r²SCAN+rVV10 run on bilayer AlTe (GaSe type), antiparallel, AbbA CbbC, stacking order: bottom → top, anions: uppercase (remark: not checked against measurements) finished: relative energy with respect to AbbA BaaB stacking = 2.90 meV per unit cell